First-principles data

crystal & space group & method & remark & formation enthalpy [eV per atom] \\
\hline
hexagonal Laves phase Mn$_{2}$Co$_{3}$Ge & - & LDA & doubtful: it includes the strain energy of another functional's geometry & 0.2 \\
rhombohedral ordered MgAl$_{1.5}$Ga$_{0.5}$O$_{4}$ & R$\bar{3}$m, #166 & AM05 & doubtful: it includes the strain energy of another functional's geometry & -2.7 \\
tetragonal Li$_{4}$RhO$_{4}$ & I4/m, #87 & BEEF-vdW & - & -1.6 \\
tetragonal Cu$_{3}$CS$_{4}$ & I$\bar{4}$2m, #121 & r²SCAN & - & -0.1 \\